First-principles data

We ran rev-vdW-DF2 on the elementary step HCOOH* → COOH* + H* on Ru(0001) precovered with 1.3 cyclopentadienyl groups per nm² (supercell area of 1.59 nm²) and found that its stretched C-H bond length in the TS geometry (bond breaking) is 1.37 Å, its ν_imag of the transition state (magnitude, slab frozen) is 398 cm⁻¹, its Bader charge on the adsorbate in the transition state (net) is -0.60 e and its ZPE(TS) − ZPE(reactant state) is -0.13 eV.